1. amorphous In-Ga oxide (In:Ga = 1:5), O atom (bonded to 3 Ga; 3.64 Å from the defect) at an O vacancy (charge 0; the missing O was bonded to 3 Ga; nearest metals Ga at 1.9 Å, Ga at 2.2 Å, Ga at 2.4 Å, Ga at 2.6 Å and Ga at 3.9 Å): r2SCAN (remark: such values missed their lab check; a learned potential made the glass; the sign means little, as η is near 1) quadrupole coupling C_Q of ¹⁷O 4.20 MHz, field-gradient asymmetry η 0.93